Relaxed structures from a DFT study of interstitial H at the Te core of the 30° Shockley partial in CdTe (F-43m)

They can include metastable forms and reference structures, such as a clean host or a free molecule. Learned potentials proposed many of the starting structures, and made any amorphous part.

The defect in the dipole's cell (Cd288HTe288, charge -1), relaxed in r2SCAN:
577
Lattice="24.8616 -22.7179 1.0841 23.4425 22.7179 -1.3517 0 0 18.5481" pbc="T T T"
Cd 33.196 12.015 -0.654
Cd 17.086 11.752 -0.554
Te 17.122 14.617 -0.552
Te 19.818 7.064 -0.491
Te 27.902 7.101 -0.455
Cd 30.559 8.095 -0.528
Te 22.484 10.849 -0.489
Te 30.555 10.916 -0.549
Cd 25.163 11.805 -0.487
Te 25.183 14.643 -0.461
Cd 19.817 15.55 -0.472
Cd 27.87 15.606 -0.5
Cd 27.961 4.271 -0.36
Cd 22.493 8.004 -0.45
Te 19.878 18.403 -0.39
Te 27.906 18.444 -0.415
Cd 22.577 19.369 -0.37
Te 30.877 -0.512 -0.13
Cd 17.453 0.378 -0.05
Cd 25.519 0.473 -0.138
Cd 33.486 0.514 -0.13
Te 20.359 -4.258 0.133
Cd 31.1 -3.351 0.108
Cd 23.006 -3.312 0.062
Te 36.619 -4.214 0.203
Cd 36.598 -7.1 0.322
Cd 15.021 -3.193 0.433
Cd 13.145 -6.873 0.611
H 15.026 -6.395 0.596
Cd 39.328 -3.389 0.607
Te 10.024 -7.933 0.735
Te 12.357 -4.187 0.733
Cd 7.159 -3.284 0.861
Te 39.589 -0.512 0.908
Te 47.585 -0.502 0.856
Cd 44.942 0.467 0.915
Te 7.236 -0.447 0.971
Cd 4.603 0.497 1.091
Te 4.868 3.334 1.325
Cd 7.591 4.257 1.338
Cd 39.952 4.374 1.32
Te 7.652 7.112 1.439
Te 39.93 7.169 1.405
Cd 37.232 0.756 1.568
Te 13.115 3.181 1.626
Te 37.25 3.507 1.64
Cd 10.371 7.978 1.551
Cd 34.521 8.116 1.626
Te 34.49 10.91 1.636
Cd 13.068 11.782 1.64
Te 15.762 7.037 1.734
Cd 15.774 4.165 1.783
Te 31.885 7.101 1.789
Cd 18.441 7.972 1.82
Te 18.444 10.833 1.772
Te 26.515 10.873 1.829
Cd 21.128 11.773 1.827
Cd 29.188 11.848 1.765
Te 21.158 14.623 1.846
Te 29.227 14.673 1.796
Te 21.276 3.318 1.936
Cd 31.93 4.287 1.869
Te 23.868 7.088 1.876
Cd 26.536 8.04 1.86
Cd 23.846 15.579 1.859
Te 23.896 18.422 1.942
Cd 26.589 19.397 1.905
Cd 13.607 0.298 2.008
Te 29.305 3.287 1.966
Cd 23.94 4.25 1.97
Cd 16.074 -6.878 2.131
Te 26.874 -0.493 2.191
Te 34.869 -0.507 2.202
Cd 21.523 0.491 2.175
Cd 29.518 0.464 2.173
Te 18.892 -0.461 2.26
Cd 24.398 -18.443 2.438
Te 24.383 -4.257 2.383
Te 32.495 -4.269 2.442
Cd 27.046 -3.328 2.373
Te 21.712 -19.424 2.51
Te 24.469 -15.608 2.521
Cd 27.156 -14.657 2.497
Te 27.173 -11.814 2.518
Cd 29.859 -10.887 2.537
Te 29.851 -8.036 2.494
Cd 24.45 -7.093 2.487
Cd 32.537 -7.132 2.549
Cd 35.183 -3.375 2.485
Cd 19.055 -3.287 2.475
Cd 19.174 -14.615 2.623
Te 35.244 -11.867 2.619
Cd 21.806 -10.846 2.555
Te 21.789 -8.024 2.556
Te 19.142 -11.808 2.68
Te 37.945 -8.058 2.654
Te 16.401 -4.141 2.716
Cd 40.643 -7.163 2.848
Cd 13.738 -10.914 2.888
Cd 8.5 -7.116 2.949
Te 40.697 -4.295 2.924
Cd 43.413 -3.374 3.014
Te 13.658 -8.15 3.112
Cd 11.09 -3.266 3.093
Te 8.425 -4.281 3.167
Te 43.592 -0.524 3.222
Cd 40.983 0.509 3.232
Cd 8.577 0.539 3.272
Te 3.265 -0.477 3.402
Te 11.186 -0.455 3.353
Cd 0.621 0.479 3.45
Te 41.184 3.309 3.622
Te 8.941 3.353 3.666
Cd 38.602 8.103 3.749
Cd 11.712 4.183 3.866
Te 11.698 7.053 3.896
Te 35.905 7.21 3.934
Cd 35.855 4.421 3.973
Cd 14.398 7.949 4.049
Te 14.407 10.828 3.973
Cd 33.189 11.879 3.97
Te 17.211 3.284 4.146
Cd 30.541 8.068 4.111
Te 22.483 10.852 4.149
Te 30.518 10.887 4.087
Cd 17.092 11.759 4.087
Cd 25.162 11.806 4.148
Te 17.124 14.622 4.087
Cd 27.88 15.609 4.113
Te 33.286 3.317 4.197
Cd 19.878 4.221 4.243
Te 19.818 7.072 4.153
Te 27.886 7.086 4.183
Cd 22.495 8.007 4.19
Te 25.188 14.645 4.17
Cd 19.819 15.551 4.165
Te 19.88 18.403 4.246
Te 27.891 18.444 4.22
Te 25.305 3.296 4.3
Cd 27.955 4.257 4.278
Cd 22.579 19.369 4.267
Te 14.888 -0.472 4.537
Te 22.875 -0.486 4.502
Te 30.876 -0.51 4.508
Cd 25.519 0.466 4.499
Cd 33.485 0.515 4.509
Cd 17.521 0.466 4.579
Cd 28.408 -18.444 4.732
Te 17.627 -7.952 4.721
Te 28.422 -4.264 4.703
Cd 23.025 -3.321 4.705
Cd 31.097 -3.349 4.744
Te 25.709 -19.405 4.75
Cd 20.428 -18.436 4.838
Te 28.489 -15.599 4.812
Cd 31.189 -14.673 4.847
Cd 23.15 -14.642 4.845
Cd 25.824 -10.874 4.836
Te 25.811 -8.035 4.805
Cd 20.299 -7.125 4.842
Cd 28.484 -7.108 4.807
Te 20.385 -4.279 4.786
Te 36.619 -4.216 4.84
Te 20.473 -15.613 4.929
Te 23.147 -11.812 4.872
Te 31.212 -11.818 4.859
Cd 33.913 -10.923 4.94
Te 33.915 -8.05 4.876
Cd 17.778 -10.727 4.968
Cd 36.597 -7.103 4.957
Cd 15.013 -3.249 5.031
Te 15.144 -11.819 5.172
Cd 39.329 -3.391 5.243
Te 9.66 -8.03 5.388
Cd 12.333 -7.099 5.353
Te 12.384 -4.282 5.386
Cd 7.137 -3.298 5.487
Te 39.589 -0.513 5.543
Te 47.583 -0.503 5.493
Te 7.248 -0.457 5.595
Cd 44.939 0.465 5.552
Cd 4.614 0.497 5.726
Cd 12.471 0.327 5.851
Te 4.878 3.333 5.962
Cd 7.607 4.251 5.999
Cd 39.959 4.366 5.963
Te 7.658 7.107 6.087
Te 39.939 7.161 6.051
Cd 37.233 0.757 6.205
Te 13.025 3.191 6.193
Cd 10.38 7.958 6.238
Te 37.253 3.509 6.277
Cd 34.543 8.141 6.261
Te 34.534 10.945 6.284
Cd 13.064 11.786 6.279
Cd 15.743 4.068 6.442
Te 15.738 6.971 6.376
Te 31.904 7.118 6.424
Te 18.435 10.812 6.41
Cd 29.176 11.828 6.41
Cd 31.935 4.301 6.507
Te 23.861 7.076 6.514
Cd 18.408 7.946 6.461
Cd 26.528 8.028 6.5
Te 26.502 10.862 6.468
Cd 21.117 11.761 6.466
Te 21.155 14.613 6.482
Te 29.149 14.656 6.456
Cd 23.842 15.574 6.489
Cd 26.584 19.395 6.55
Te 21.271 3.294 6.577
Te 29.311 3.293 6.605
Cd 23.931 4.236 6.608
Te 23.893 18.418 6.58
Te 26.874 -0.492 6.83
Te 34.87 -0.506 6.839
Cd 21.514 0.46 6.806
Cd 29.518 0.469 6.812
Te 18.88 -0.486 6.89
Te 24.387 -4.258 7.032
Cd 27.051 -3.328 7.015
Te 21.713 -19.426 7.147
Cd 24.397 -18.444 7.073
Cd 27.157 -14.656 7.132
Te 21.748 -8.022 7.142
Te 29.852 -8.036 7.129
Cd 16.456 -7.118 7.146
Cd 24.419 -7.095 7.103
Te 32.495 -4.267 7.077
Cd 35.184 -3.374 7.122
Cd 18.982 -3.318 7.066
Te 24.471 -15.609 7.156
Cd 19.167 -14.585 7.238
Te 27.174 -11.814 7.153
Cd 29.859 -10.886 7.171
Cd 21.805 -10.846 7.193
Cd 32.538 -7.129 7.181
Te 35.246 -11.88 7.27
Te 19.125 -11.772 7.259
Te 37.945 -8.055 7.292
Te 16.359 -4.298 7.299
Cd 13.776 -10.838 7.47
Cd 40.644 -7.162 7.487
Te 13.778 -8.036 7.587
Te 40.696 -4.294 7.561
Cd 8.373 -7.074 7.722
Cd 43.414 -3.377 7.65
Cd 11.086 -3.209 7.687
Te 8.42 -4.256 7.805
Te 43.593 -0.528 7.86
Cd 8.637 0.424 7.913
Cd 40.983 0.502 7.868
Te 3.268 -0.478 8.033
Cd 0.622 0.478 8.085
Te 11.228 -0.474 8.184
Te 8.924 3.284 8.316
Te 41.191 3.3 8.261
Cd 38.593 8.124 8.372
Cd 11.697 4.036 8.538
Cd 35.857 4.424 8.607
Te 11.706 6.955 8.553
Te 35.904 7.215 8.573
Te 14.401 10.815 8.606
Cd 33.185 11.88 8.611
Cd 14.379 7.935 8.673
Cd 30.547 8.066 8.747
Te 30.521 10.888 8.726
Cd 17.086 11.751 8.722
Te 17.124 14.616 8.723
Te 17.194 3.219 8.792
Te 33.287 3.321 8.833
Te 19.809 7.05 8.783
Te 27.889 7.088 8.82
Cd 22.483 7.994 8.825
Te 22.475 10.84 8.787
Cd 25.154 11.796 8.788
Te 25.156 14.636 8.816
Cd 19.82 15.548 8.803
Cd 27.832 15.612 8.781
Te 25.305 3.295 8.938
Cd 19.845 4.195 8.871
Cd 27.955 4.258 8.915
Te 19.877 18.4 8.885
Te 27.891 18.445 8.862
Cd 22.574 19.368 8.905
Te 14.862 -0.576 8.973
Te 22.866 -0.484 9.145
Te 30.877 -0.511 9.144
Cd 25.513 0.465 9.137
Cd 33.485 0.518 9.144
Cd 17.445 0.357 9.221
Te 28.424 -4.266 9.344
Cd 23.004 -3.318 9.338
Te 25.708 -19.406 9.386
Cd 28.407 -18.446 9.364
Te 28.485 -15.6 9.448
Te 25.797 -8.033 9.423
Cd 28.474 -7.111 9.436
Te 20.351 -4.256 9.404
Cd 31.1 -3.351 9.383
Cd 20.427 -18.422 9.467
Te 20.467 -15.597 9.546
Cd 31.181 -14.668 9.482
Cd 23.151 -14.645 9.478
Te 23.149 -11.813 9.502
Te 31.21 -11.814 9.494
Cd 25.827 -10.871 9.47
Te 17.75 -8.03 9.542
Te 33.915 -8.039 9.511
Cd 20.413 -7.087 9.478
Te 36.619 -4.213 9.477
Cd 33.907 -10.906 9.571
Cd 17.805 -10.842 9.605
Cd 36.6 -7.1 9.596
Cd 15.046 -3.266 9.652
Te 15.127 -11.791 9.781
Cd 12.42 -7.077 9.891
Cd 39.329 -3.389 9.881
Te 9.732 -8.027 10.014
Te 12.392 -4.28 9.987
Cd 7.136 -3.282 10.138
Te 47.584 -0.503 10.129
Te 39.589 -0.511 10.182
Te 7.226 -0.447 10.25
Cd 44.941 0.468 10.185
Cd 4.593 0.499 10.367
Te 4.866 3.334 10.601
Cd 7.591 4.252 10.616
Cd 39.957 4.364 10.591
Te 7.651 7.108 10.717
Te 39.939 7.159 10.666
Cd 37.231 0.758 10.839
Cd 10.369 7.978 10.832
Te 13.115 3.167 10.896
Te 37.251 3.51 10.912
Cd 34.543 8.138 10.905
Te 34.535 10.943 10.921
Cd 13.068 11.781 10.914
Te 15.76 7.028 11.009
Te 18.442 10.827 11.047
Cd 15.773 4.155 11.06
Cd 31.935 4.301 11.144
Te 23.858 7.075 11.15
Te 31.903 7.118 11.063
Cd 18.439 7.966 11.095
Cd 26.526 8.029 11.136
Te 26.505 10.863 11.105
Cd 21.125 11.769 11.104
Cd 29.179 11.832 11.054
Te 21.155 14.619 11.125
Te 29.169 14.66 11.084
Cd 23.842 15.577 11.147
Te 21.263 3.295 11.209
Te 29.311 3.293 11.241
Cd 23.925 4.235 11.243
Te 23.89 18.42 11.219
Cd 26.579 19.398 11.188
Cd 13.592 0.285 11.269
Cd 21.501 0.464 11.449
Cd 29.519 0.468 11.447
Te 18.868 -0.495 11.538
Te 26.874 -0.492 11.465
Te 34.869 -0.505 11.475
Cd 27.043 -3.327 11.649
Cd 24.399 -18.443 11.71
Cd 24.449 -7.092 11.744
Te 24.378 -4.257 11.662
Te 32.496 -4.268 11.716
Cd 19.004 -3.324 11.735
Te 21.712 -19.422 11.775
Te 24.47 -15.608 11.791
Cd 27.157 -14.657 11.769
Te 27.174 -11.814 11.788
Cd 21.818 -10.854 11.827
Cd 29.859 -10.887 11.81
Te 21.782 -8.029 11.791
Te 29.851 -8.036 11.758
Cd 32.537 -7.131 11.82
Cd 35.184 -3.374 11.759
Cd 19.178 -14.611 11.88
Te 35.243 -11.868 11.896
Te 19.145 -11.799 11.918
Te 37.946 -8.059 11.929
Cd 16.436 -7.11 11.895
Te 16.37 -4.298 11.935
Cd 13.781 -10.857 12.117
Cd 40.644 -7.163 12.122
Te 13.765 -8.051 12.168
Te 40.697 -4.294 12.197
Cd 8.403 -7.08 12.343
Cd 43.413 -3.372 12.288
Cd 11.129 -3.287 12.339
Te 8.437 -4.259 12.435
Te 43.592 -0.522 12.495
Cd 8.578 0.53 12.549
Cd 40.982 0.51 12.507
Te 11.185 -0.477 12.617
Te 3.26 -0.476 12.678
Cd 0.615 0.48 12.725
Te 8.947 3.344 12.941
Te 41.183 3.31 12.9
Cd 38.603 8.092 12.999
Cd 11.72 4.169 13.144
Cd 35.854 4.422 13.245
Te 11.699 7.042 13.171
Te 35.905 7.212 13.214
Te 14.406 10.825 13.247
Cd 14.397 7.946 13.322
Cd 33.197 11.881 13.258
Te 17.209 3.27 13.422
Te 19.817 7.063 13.427
Cd 30.544 8.071 13.383
Te 22.483 10.848 13.425
Te 30.526 10.89 13.365
Cd 17.09 11.757 13.361
Cd 25.162 11.804 13.428
Te 17.123 14.621 13.362
Cd 19.816 15.552 13.443
Cd 27.88 15.61 13.431
Te 33.285 3.319 13.47
Cd 19.875 4.212 13.519
Te 27.888 7.088 13.455
Cd 22.493 8.003 13.466
Te 25.189 14.643 13.457
Te 19.878 18.404 13.522
Te 27.891 18.445 13.494
Cd 22.576 19.37 13.545
Te 25.304 3.297 13.572
Cd 27.954 4.259 13.551
Te 14.902 -0.535 13.778
Te 22.871 -0.485 13.777
Te 30.876 -0.508 13.781
Cd 25.516 0.467 13.772
Cd 33.485 0.517 13.781
Cd 17.515 0.454 13.864
Te 25.705 -19.403 14.025
Cd 28.405 -18.442 14.008
Te 28.422 -4.263 13.977
Cd 23.013 -3.317 13.979
Cd 31.098 -3.347 14.018
Cd 20.428 -18.441 14.104
Te 28.485 -15.597 14.087
Cd 31.186 -14.673 14.122
Cd 23.152 -14.647 14.116
Te 23.152 -11.816 14.143
Te 31.21 -11.818 14.132
Cd 25.828 -10.874 14.107
Te 33.913 -8.05 14.148
Te 25.818 -8.035 14.06
Cd 20.429 -7.093 14.118
Cd 28.49 -7.107 14.072
Te 20.363 -4.265 14.059
Te 36.619 -4.216 14.113
Te 20.474 -15.618 14.186
Cd 33.911 -10.922 14.215
Te 17.775 -8.038 14.219
Cd 36.596 -7.103 14.23
Cd 17.807 -10.844 14.252
Cd 15.044 -3.315 14.281
Te 15.142 -11.826 14.403
Cd 12.381 -7.099 14.472
Cd 39.329 -3.391 14.517
Te 12.394 -4.295 14.647
Te 9.705 -8.029 14.659
Cd 7.139 -3.297 14.768
Te 39.591 -0.514 14.818
Te 47.581 -0.502 14.77
Cd 44.938 0.467 14.827
Te 7.244 -0.457 14.87
Cd 4.612 0.499 15.001
Cd 12.506 0.297 15.11
Te 4.879 3.334 15.235
Cd 39.953 4.375 15.236
Cd 7.609 4.248 15.271
Te 39.929 7.17 15.321
Te 7.657 7.105 15.359
Cd 37.233 0.754 15.476
Te 13.039 3.169 15.462
Te 37.251 3.506 15.548
Cd 10.381 7.955 15.511
Cd 34.529 8.131 15.544
Te 15.74 6.972 15.648
Te 34.511 10.928 15.576
Cd 13.062 11.786 15.552
Cd 15.749 4.071 15.719
Te 31.893 7.111 15.699
Cd 18.41 7.947 15.734
Te 18.436 10.813 15.683
Te 26.514 10.868 15.742
Cd 21.118 11.763 15.74
Cd 29.187 11.842 15.695
Te 29.221 14.666 15.735
Cd 31.932 4.295 15.782
Te 23.867 7.079 15.787
Cd 26.535 8.034 15.775
Te 21.156 14.615 15.758
Cd 23.843 15.575 15.774
Cd 26.59 19.395 15.829
Te 21.274 3.295 15.852
Te 29.308 3.292 15.878
Cd 23.934 4.239 15.882
Te 23.897 18.419 15.855
Te 26.874 -0.49 16.102
Te 34.87 -0.507 16.111
Cd 21.511 0.46 16.084
Cd 29.519 0.468 16.086
Te 18.881 -0.495 16.17
Cd 24.394 -18.442 16.349
Te 24.386 -4.256 16.301
Te 32.495 -4.267 16.349
Cd 27.048 -3.324 16.287
Te 21.709 -19.423 16.42
Te 24.466 -15.607 16.432
Cd 27.152 -14.655 16.407
Te 27.172 -11.812 16.428
Cd 29.857 -10.885 16.445
Te 21.814 -8.033 16.422
Te 29.85 -8.034 16.401
Cd 24.473 -7.092 16.379
Cd 35.184 -3.375 16.395
Cd 18.952 -3.334 16.361
Cd 19.178 -14.633 16.515
Te 35.245 -11.883 16.543
Cd 21.817 -10.857 16.47
Cd 32.536 -7.129 16.454
Te 19.152 -11.825 16.551
Te 37.942 -8.056 16.566
Cd 16.404 -7.129 16.584
Te 16.332 -4.301 16.606
Cd 13.764 -10.932 16.734
Te 13.763 -8.145 16.677
Cd 40.641 -7.163 16.761
Te 40.696 -4.294 16.835
Cd 43.412 -3.372 16.926
Cd 11.064 -3.216 16.95
Cd 8.49 -7.116 17.095
Te 8.416 -4.279 17.07
Te 43.59 -0.523 17.135
Cd 40.98 0.508 17.143
Cd 8.643 0.429 17.18
Te 3.268 -0.477 17.308
Te 11.23 -0.477 17.432
Cd 0.623 0.479 17.36
Te 41.185 3.308 17.536
Te 8.928 3.288 17.588
Cd 38.59 8.134 17.654
Cd 11.706 4.024 17.804
Te 11.709 6.948 17.823
Te 35.904 7.207 17.848
Cd 35.858 4.418 17.881
Cd 14.378 7.937 17.945
Te 14.401 10.816 17.879
Te 17.208 3.241 18.066
Te 33.287 3.316 18.106
Cd 19.857 4.212 18.145
Te 14.863 -0.511 18.232
Te 25.312 3.304 18.212
Te 22.874 -0.477 18.419
Cd 28.407 -18.445 18.638
Te 28.425 -4.265 18.614
Te 25.707 -19.404 18.66
Cd 20.427 -18.434 18.749
Te 28.483 -15.599 18.722
Cd 25.827 -10.871 18.748
Te 25.809 -8.032 18.714
Cd 28.484 -7.11 18.716
Te 20.468 -15.61 18.838
Cd 31.179 -14.667 18.753
Cd 23.147 -14.646 18.757
Te 23.151 -11.815 18.787
Te 31.208 -11.813 18.768
Cd 33.906 -10.906 18.843
Te 17.873 -8.105 18.81
Te 33.912 -8.039 18.785
Cd 20.488 -7.088 18.759
Cd 17.819 -10.898 18.897
Te 15.118 -11.784 19.076
